RPBE//rev-vdW-DF2 predicts that the reaction Ru(tmm)(CO)3* → Ru(tmm)(CO)2* + CO* on Ru(0001) precovered with 10.1 O per nm² (1.59 nm² cell, tmm: trimethylenemethane) (remark: the reactant is unbound in this method, so this means little) has a forward activation barrier from the adsorbed reactant of 0.35 eV.
RPBE//rev-vdW-DF2 predicts that the reaction Mo(CH2CHCH2)Cp(CO)2* → Mo(cyclo[CCHCHCHCH])(CH2CHCH2)(CO)2* + H* on Mo(110) precovered with 1.7 CH2CHCH2 per nm² (1.75 nm² cell) (remark: an adsorbed state may be short-lived) has a forward activation barrier from the adsorbed reactant of 1.44 eV.